Calculated properties

Crystal, Space group, Theory, Result
HoB2C2, P4/mbm, DFT (r2SCAN), 5d-projected local density of states at the Fermi level per eV per holmium atom 0.48; 2p-projected local density of states at the Fermi level per eV per boron atom 0.094; 2p-projected local density of states at the Fermi level per eV per carbon atom 0.063
Ca3Ta3VN8, #166, DFT (r2SCAN), 3d-projected local density of states at the Fermi level per eV per calcium atom 0.16; 5d-projected local density of states at the Fermi level per eV per tantalum atom 0.35; 3d-projected local density of states at the Fermi level per eV per vanadium atom 1.91; 2p-projected local density of states at the Fermi level per eV per nitrogen atom 0.096
Sc6Au5Sn, #71, DFT (r2SCAN), 3d-projected local density of states at the Fermi level per eV per scandium atom 0.89; 5d-projected local density of states at the Fermi level per eV per gold atom 0.095; 5s-projected local density of states at the Fermi level per eV per tin atom 0.026; 5p-projected local density of states at the Fermi level per eV per tin atom 0.25
Ca3Au2Sb, #164, DFT (r2SCAN), 3d-projected local density of states at the Fermi level per eV per calcium atom 0.24; 5d-projected local density of states at the Fermi level per eV per gold atom 0.024; 5s-projected local density of states at the Fermi level per eV per antimony atom 0.009; 5p-projected local density of states at the Fermi level per eV per antimony atom 0.10
Sc3AgZn2, P4/mmm, DFT (r2SCAN), 3d-projected local density of states at the Fermi level per eV per scandium atom 1.06; 4d-projected local density of states at the Fermi level per eV per silver atom 0.054; 3d-projected local density of states at the Fermi level per eV per zinc atom 0.019
BaMg2In4Al, R-3m, DFT (r2SCAN), 5d-projected local density of states at the Fermi level per eV per barium atom 0.56; 5s-projected local density of states at the Fermi level per eV per indium atom 0.11; 5p-projected local density of states at the Fermi level per eV per indium atom 0.34; 3p-projected local density of states at the Fermi level per eV per aluminum atom 0.29
CeMn2Si2, I4/mmm, DFT (r2SCAN), 5d-projected local density of states at the Fermi level per eV per cerium atom 0.45; 4f-projected local density of states at the Fermi level per eV per cerium atom 1.24; 3d-projected local density of states at the Fermi level per eV per manganese atom 0.79; 3p-projected local density of states at the Fermi level per eV per silicon atom 0.22
ZrPt2Cu, #123, DFT (r2SCAN), 4d-projected local density of states at the Fermi level per eV per zirconium atom 0.35; 5d-projected local density of states at the Fermi level per eV per platinum atom 0.11; 3d-projected local density of states at the Fermi level per eV per copper atom 0.031
La2YB10O19, #5, DFT (r2SCAN), 5d-projected local density of states at the Fermi level per eV per lanthanum atom 0.16; 4f-projected local density of states at the Fermi level per eV per lanthanum atom 1.91; 4d-projected local density of states at the Fermi level per eV per yttrium atom 1.15; 2p-projected local density of states at the Fermi level per eV per boron atom 0.011; 2p-projected local density of states at the Fermi level per eV per oxygen atom 0.007
YFe2Al3, #63, DFT (r2SCAN), 4d-projected local density of states at the Fermi level per eV per yttrium atom 0.48; 3d-projected local density of states at the Fermi level per eV per iron atom 0.52; 3p-projected local density of states at the Fermi level per eV per aluminum atom 0.16
ZnMnSnSe4, Imma, DFT (r2SCAN), 3d-projected local density of states at the Fermi level per eV per zinc atom 0.004; 3d-projected local density of states at the Fermi level per eV per manganese atom 0.15; 5s-projected local density of states at the Fermi level per eV per tin atom 0.15; 5p-projected local density of states at the Fermi level per eV per tin atom 0.012; 4p-projected local density of states at the Fermi level per eV per selenium atom 0.16
SrVRuAs2, I-4m2, DFT (r2SCAN), 4d-projected local density of states at the Fermi level per eV per strontium atom 0.090; 3d-projected local density of states at the Fermi level per eV per vanadium atom 0.72; 4d-projected local density of states at the Fermi level per eV per ruthenium atom 0.61; 4s-projected local density of states at the Fermi level per eV per arsenic atom 0.013; 4p-projected local density of states at the Fermi level per eV per arsenic atom 0.12
Eu5Pb3, #140, DFT (r2SCAN), 5d-projected local density of states at the Fermi level per eV per europium atom 0.44; 4f-projected local density of states at the Fermi level per eV per europium atom 1.35; 6s-projected local density of states at the Fermi level per eV per lead atom 0.012; 6p-projected local density of states at the Fermi level per eV per lead atom 0.86
Cr2Al, #164, DFT (r2SCAN), 3d-projected local density of states at the Fermi level per eV per chromium atom 0.051; 3p-projected local density of states at the Fermi level per eV per aluminum atom 0.017
CaNi4SbP2, #123, DFT (r2SCAN), 3d-projected local density of states at the Fermi level per eV per calcium atom 0.31; 3d-projected local density of states at the Fermi level per eV per nickel atom 0.80; 5s-projected local density of states at the Fermi level per eV per antimony atom 0.042; 5p-projected local density of states at the Fermi level per eV per antimony atom 0.52; 3p-projected local density of states at the Fermi level per eV per phosphorus atom 0.36
SrMgIn2Ga2, #164, DFT (r2SCAN), 4d-projected local density of states at the Fermi level per eV per strontium atom 0.55; 5s-projected local density of states at the Fermi level per eV per indium atom 0.082; 5p-projected local density of states at the Fermi level per eV per indium atom 0.33; 4s-projected local density of states at the Fermi level per eV per gallium atom 0.080; 4p-projected local density of states at the Fermi level per eV per gallium atom 0.40
Nb2Pd2Pt, Immm, DFT (r2SCAN), 4d-projected local density of states at the Fermi level per eV per niobium atom 1.00; 4d-projected local density of states at the Fermi level per eV per palladium atom 0.27; 5d-projected local density of states at the Fermi level per eV per platinum atom 0.30
Hf2TiNi3PdAs4, #6, DFT (r2SCAN), 5d-projected local density of states at the Fermi level per eV per hafnium atom 0.15; 3d-projected local density of states at the Fermi level per eV per titanium atom 0.36; 3d-projected local density of states at the Fermi level per eV per nickel atom 0.14; 4d-projected local density of states at the Fermi level per eV per palladium atom 0.052; 4s-projected local density of states at the Fermi level per eV per arsenic atom 0.004; 4p-projected local density of states at the Fermi level per eV per arsenic atom 0.059
Ba2ZnSi3, #69, DFT (r2SCAN), 5d-projected local density of states at the Fermi level per eV per barium atom 0.90; 3d-projected local density of states at the Fermi level per eV per zinc atom 0.011; 3p-projected local density of states at the Fermi level per eV per silicon atom 0.24
ScPt2Cu, I4/mmm, DFT (r2SCAN), 3d-projected local density of states at the Fermi level per eV per scandium atom 0.38; 5d-projected local density of states at the Fermi level per eV per platinum atom 0.17; 3d-projected local density of states at the Fermi level per eV per copper atom 0.067
ordered YIn0.5Ga0.5, #123, DFT (r2SCAN), 4d-projected local density of states at the Fermi level per eV per yttrium atom 0.68; 5s-projected local density of states at the Fermi level per eV per indium atom 0.041; 5p-projected local density of states at the Fermi level per eV per indium atom 0.24; 4s-projected local density of states at the Fermi level per eV per gallium atom 0.059; 4p-projected local density of states at the Fermi level per eV per gallium atom 0.18
La2CeNiPt2Sn3, Amm2, DFT (r2SCAN), 5s-projected local density of states at the Fermi level per eV per tin atom 0.057; 5p-projected local density of states at the Fermi level per eV per tin atom 0.21
Sr4MnFe3O12, #229, r²SCAN+U, 4d-projected local density of states at the Fermi level per eV per strontium atom 0.005; 3d-projected local density of states at the Fermi level per eV per manganese atom 0.084; 3d-projected local density of states at the Fermi level per eV per iron atom 0.11; 2p-projected local density of states at the Fermi level per eV per oxygen atom 0.22
BaIr2GaGe, #129, DFT (r2SCAN), 5d-projected local density of states at the Fermi level per eV per barium atom 0.31; 5d-projected local density of states at the Fermi level per eV per iridium atom 0.35; 4s-projected local density of states at the Fermi level per eV per gallium atom 0.085; 4p-projected local density of states at the Fermi level per eV per gallium atom 0.25; 4s-projected local density of states at the Fermi level per eV per germanium atom 0.070; 4p-projected local density of states at the Fermi level per eV per germanium atom 0.18
TaZn, #123, DFT (r2SCAN), 5d-projected local density of states at the Fermi level per eV per tantalum atom 0.91; 3d-projected local density of states at the Fermi level per eV per zinc atom 0.018
La6Mg3N, #166, DFT (r2SCAN), 5d-projected local density of states at the Fermi level per eV per lanthanum atom 1.07; 4f-projected local density of states at the Fermi level per eV per lanthanum atom 0.099; 2p-projected local density of states at the Fermi level per eV per nitrogen atom 0.090
Ca2Rh3IrSb4, P-4m2, DFT (r2SCAN), 3d-projected local density of states at the Fermi level per eV per calcium atom 0.31; 4d-projected local density of states at the Fermi level per eV per rhodium atom 0.63; 5d-projected local density of states at the Fermi level per eV per iridium atom 0.83; 5s-projected local density of states at the Fermi level per eV per antimony atom 0.065; 5p-projected local density of states at the Fermi level per eV per antimony atom 0.35
Ba2CuIn4Ga3, #115, DFT (r2SCAN), 5d-projected local density of states at the Fermi level per eV per barium atom 0.34; 3d-projected local density of states at the Fermi level per eV per copper atom 0.10; 5s-projected local density of states at the Fermi level per eV per indium atom 0.050; 5p-projected local density of states at the Fermi level per eV per indium atom 0.29; 4s-projected local density of states at the Fermi level per eV per gallium atom 0.027; 4p-projected local density of states at the Fermi level per eV per gallium atom 0.24
MgAg4Al2, #166, DFT (r2SCAN), 4d-projected local density of states at the Fermi level per eV per silver atom 0.051; 3p-projected local density of states at the Fermi level per eV per aluminum atom 0.49
Na2CeInSe4, #10, r²SCAN+rVV10, 5d-projected local density of states at the Fermi level per eV per cerium atom 0.043; 4f-projected local density of states at the Fermi level per eV per cerium atom 2.36; 5s-projected local density of states at the Fermi level per eV per indium atom 0.086; 5p-projected local density of states at the Fermi level per eV per indium atom 0.002; 4p-projected local density of states at the Fermi level per eV per selenium atom 0.013
Tl2Mn2SbSe6, #12, r²SCAN+rVV10, 6s-projected local density of states at the Fermi level per eV per thallium atom 0.065; 6p-projected local density of states at the Fermi level per eV per thallium atom 0.13; 3d-projected local density of states at the Fermi level per eV per manganese atom 0.42; 5s-projected local density of states at the Fermi level per eV per antimony atom 0.10; 5p-projected local density of states at the Fermi level per eV per antimony atom 0.054; 4p-projected local density of states at the Fermi level per eV per selenium atom 0.43
YRh3O6, #65, DFT (r2SCAN), 4d-projected local density of states at the Fermi level per eV per yttrium atom 0.022; 4d-projected local density of states at the Fermi level per eV per rhodium atom 0.56; 2p-projected local density of states at the Fermi level per eV per oxygen atom 0.14